orthorhombic Pb5S2Se3 (Immm, orthorhombic), neutral Va_Se defect (site 1 of 2), 30-atom supercell, elemental reference states / HSE06 (remark: doubtful: it includes the strain energy of another functional's geometry) / formation energy 2.43 eV
monoclinic Sn4PtPd2 (C2/m, monoclinic) / r²SCAN / density of states within about 0.4 eV of the Fermi energy 0.330 states/eV per atom
HfCoAl2 (P4/mmm), Ta substituting for Hf, 1 in 8 / PBEsol+DMFT / largest paramagnetic-state d-shell local moment at long times 0.315 μB / max. d-shell μ_inst 1.351 μB
PtSnTaS6, neutral Va_S defect (next to 1 Ta) in a sheet, supercell of 27 atoms / PBEsol / out-of-plane distance between the outermost atoms 3.093 Å / mean outward relaxation of the nearest neighbours around the defect 0.599 Å / maximum host-atom displacement 0.603 Å
monoclinic LiN3 (C2/m, monoclinic), Na_Li defect, 1 out of 12 / r²SCAN / calculated width of the largest electronic gap close to E_F 4.161 eV / calculated gap between the highest occupied and lowest unoccupied levels 4.161 eV
hexagonal PtLa2As2 (P63/mmc, hexagonal), P_As defect (6-fold site), 1 out of 12 / PET-OMAD-S (machine-learned potential) / ΔE_sub -0.09 eV
monoclinic Nb2Zr3N5 (C2/m, monoclinic), (100) face, 13.8 Å thin film / HSE06 / density of states within about 0.2 eV of the Fermi energy 0.309 states/eV per atom
VB3 (R-3m), neutral B vacancy (4-fold site), 32-atom cell, V-rich / PBEsol / formation energy 1.50 eV
Sr2CaPt4Ga3 (P-4m2), neutral Pt vacancy (site 1 of 3), 30-atom cell / HISS / density of states within about 0.4 eV of the Fermi energy 0.375 states/eV per atom
monoclinic Mg2C3 (C2/m, monoclinic), Pb_Mg defect, x_Pb = 4.17% / rev-vdW-DF2 / calculated width of the largest electronic gap close to E_F 1.738 eV / calculated gap between the highest occupied and lowest unoccupied levels 1.738 eV
tetragonal Zn2CuRu (P4/mmm, tetragonal), neutral Va_Zn defect, 32-atom supercell, elemental reference states / r²SCAN / formation energy 2.41 eV
monoclinic Bi2Au3Cd5Pd8 (Cm, monoclinic) / PBEsol / formation energy from the elements -0.23 eV per atom
trigonal Al4YMg (P-3m1, trigonal), Sn_Mg defect, 1 out of 6 / AM05 (remark: doubtful: it includes the strain energy of another functional's geometry) / ΔE_sub 0.23 eV
tetragonal Ti4HfC5 (I4/m, tetragonal), (110) face, 9.8 Å thin film / r2SCAN-L / E_vac − E_F 4.15 eV
AlBN2 (P-4m2), neutral N vacancy (next to 4 B), 32-atom cell / r²SCAN (remark: doubtful: the moment doesn't fit the electron count, so bands are partly filled on this k-mesh) / total spin magnetic moment of the cell 0.593 μB / largest local magnetic moment (spin contribution) 0.070 μB
Pd5PbSb (P4/mmm) / PBEsol+DMFT / largest paramagnetic-state d-shell local moment at long times 0.027 μB / max. d-shell μ_inst 0.685 μB / quasiparticle mass enhancement 1/Z 1.028
monoclinic TiHfSe2Te2 (Cm, monoclinic), two-dimensional (2D) nanosheet, 3 monolayers / HSE06+D3(BJ) / density of states within about 0.2 eV of the Fermi energy 0.116 states/eV per atom
monoclinic Al2MnMo3C2 (Cm, monoclinic) / r²SCAN / net magnetic moment μ 0.27 μ_B/atom
hexagonal InHf4MgN2 (P-6m2, hexagonal), (11-20) face, 8.0 Å thin film / HSE06 / calculated band-gap energy 0.00 eV
Cu3Au-type Ir3Nb, Pd_Ir defect, 1 out of 24 / v2-sregTM / density of states within about 0.4 eV of the Fermi energy 0.413 states/eV per atom
cubic AuTi3H3 (Pm-3n, cubic), Bi_Ti defect, 1 out of 12 / r2SCAN+D3(BJ)-ATM / ΔE_sub 3.06 eV
triclinic LiNa3H12Si8O24 (P1, triclinic) / DD-r2SCANH / calculated band-gap energy 9.74 eV
PdTa8, slab cut parallel to the (100) plane, thickness ~10 Å, Ti replacing the outermost Ta atoms / PBEsol (remark: doubtful) / largest local magnetic moment (spin contribution) 0.156 μB
monoclinic AuLaS2 (Pc, monoclinic), As_S defect (next to 2 Au), 1 out of 16 / vdW-DF (remark: doubtful: it includes the strain energy of another functional's geometry) / ΔE_sub 1.96 eV